1. (0001)-oriented α-Al2O3 with a hydroxylated surface, 15.3 bridge-bonded OH per nm², reaction CoCp(CO)2 → Co(C5H5)(CO)* + CO (neutral ligand's displacement), lateral cell area of 1.37 nm²: r²SCAN+rVV10 (remark: not checked against measurements; a spin crossing wasn't calculated) energetic span of the reaction path, desorption included (largest rise from any state to a later one) 1.88 eV
2. alpha-quartz SiO2, Al_Si–F_i complex, spin-polarized, total moment 1 μB at charge state +1 and 0 μB at charge state 0: DD-r²SCAN (remark: the same atoms are lower as another defect; the carrier changes its orbital on the way; from an extrapolated curve; such barriers missed their lab check, and real ones can be far lower) classical hole trapping barrier from configuration-coordinate potential energy curves, defect charge 0 before capture 0.01 eV
3. cyclo[CH(SiI3)CHCHCHCH]* on Co/Si-terminated CoSi2(110): optB88-vdW//rev-vdW-DF2 (remark: the same calculation in rev-vdW-DF2 missed its lab check) adsorption energy E_ads (negative = bound) -1.72 eV, E_form using HI, SiH4, CH4 and H2 gases as references 2.00 eV
4. amorphous In-Zn oxide (In:Zn = 1:3), Zn atom (bonded to 4 O; 2.44 Å from the defect) (the lower in coupling of 2 such) at an O vacancy holding two H (charge +2; as one H on metal and a hydroxyl; the missing O was bonded to 3 In and 1 Zn; nearest metals Zn at 1.7 Å, In at 2.0 Å, In at 2.6 Å, In at 3.0 Å and In at 3.6 Å): HSE06 on r²SCAN geometries (remark: such values missed their lab check; a learned potential made the glass) ⁶⁷Zn quadrupole coupling C_Q (eQV_zz/h) 20.9 MHz
5. monoclinic HfO2, Ta_Hf–Y_Hf complex, charge -1, spin 1/2, about C1 symmetry, nucleus: Hf with 7 O at 2.01 to 2.28 Å, 3.4 Å from the atom with the most spin: r²SCAN on HSE06 geometries Voronoi spin population of the atom 0.013 electrons
6. AlV2C (space group P6_3/mmc), Mn_Al: RPBE on r²SCAN geometries (remark: not checked against measurements) Mn impurity formation energy, referenced to bulk Mn and bulk Al 0.92 eV
7. MoC (space group P-6m2), vacancy-mediated osmium diffusion, replacing molybdenum, with a molybdenum-site vacancy as its partner: optB86b-vdW on r²SCAN geometries (remark: not checked against measurements) solute–vacancy binding enthalpy at 0 K (positive when the pair is bound) 0.29 eV
8. wurtzite GaN, N_Ga, charge +3, Cs symmetry, local vibrational mode: the 3rd highest of 6: r2SCAN meta-GGA harmonic ¹⁴N → ¹⁵N isotope shift for the defect N atom -3.7 cm-1
9. interstitial O in amorphous In-Zn oxide (In:Zn = 2:1), at a site where it rests at charge 0 as a peroxide ion, with O bonded to In at 2.11 Å, In at 2.23 Å, and O bonded to Zn at 1.97 Å, In at 2.20 Å, Fermi level at the conduction band minimum, against ½O2: r2SCAN meta-GGA (remark: a learned potential made the glass; not checked against measurements, and a related check on crystals missed; a single hole may be bound too weakly; one site in one model; includes a lasting rearrangement of the glass) formation energy in charge state -1 -0.08 eV
10. step Ru(chd)(CO)3* → Ru(cyclo[CH2CHCHCHCHCH])(CO)3* + H* on an Ru(10-15) slab carrying 5.9 preadsorbed NH per nm², 1.69 nm² cell, chd: 1,3-cyclohexadiene: harmonic transition-state theory on r²SCAN+rVV10//rev-vdW-DF2 (remark: the same calculation in rev-vdW-DF2 missed its lab check on clean surfaces' barriers; the layer rearranges into a higher form than its reference, and a lower one may exist; the search may have missed a lower arrangement of the layer; DFT didn't follow the whole path; may be too fast, as any rise to the separated fragments isn't counted) log10 of the reactive sticking coefficient at 300 °C, neglecting site blocking by the layer 0.0
11. the gas-phase protolysis In(CH3O)(CH3)2 + CH3OH → In(CH3O)2(CH3) + CH4: transition-state theory with Eckart tunneling on ωB97M-V//ωB97X-D3(BJ) (remark: this method missed its lab check on rates) base-10 logarithm of the high-pressure-limit probability of reaction per collision at 100 °C -12.5, base-10 logarithm of the high-pressure-limit probability of reaction per collision at 200 °C -11.1, base-10 logarithm of the high-pressure-limit probability of reaction per collision at 300 °C -10.1, base-10 logarithm of the high-pressure-limit probability of reaction per collision at 400 °C -9.4
12. Si(110):H (1 H per top Si), etch step (*Si)(*SiH)2Si(CH3) + HF(g) → (*Si)(*SiH)SiF(CH3) + *SiH2 (HF breaking the Si-Si chain bond), 1.25 nm² slab model: HSE06-D3(BJ)//r²SCAN+rVV10 with a ωB97M-V cluster correction (remark: r2SCAN+rVV10 missed its lab check on barriers) intrinsic activation barrier (referenced to the adsorbed reactants) 2.23 eV, barrier height relative to the separated reactants 2.08 eV, E_a (reverse) 1.95 eV